DFT results

According to r2SCAN meta-GGA, helium trapped by the tungsten vacancy in tetragonal WSi2 (I4/mmm) (remark: not checked against measurements) has a log10 of the vacancy concentration per host atom required to trap 50% of the He at 100 °C of -61.3, a log10 of the vacancy concentration per host atom required to trap 50% of the He at 400 °C of -34.2 and a log10 of the vacancy concentration per host atom required to trap 50% of the He at 800 °C of -21.7.